DFT results

## SrBe₂P₂ [P-3m1]
HSE results
formation energy per atom: -0.8 eV atom⁻¹

## Ta2NiB2H [P4/mbm]
r²SCAN results
formation energy per atom: -0.6 eV atom⁻¹

## TaWC₂ [R-3m]
r²SCAN results
formation energy per atom: -0.2 eV atom⁻¹

## NbWB [Cmcm]
GGA-PBE results
formation energy per atom: -0.5 eV atom⁻¹

## FeSbS [P21/c]
GGA-PBE results
formation energy per atom: -0.3 eV atom⁻¹

## CsCu₂VTe₄ [Ama2]
GGA-PBE results
formation energy per atom: -0.5 eV atom⁻¹

## Ta₂V₃Ga [P6₃/mmc]
r²SCAN results
formation energy per atom: -0.2 eV atom⁻¹

## LaLuAl₄ [F-43m]
r²SCAN results
formation energy per atom: -0.5 eV atom⁻¹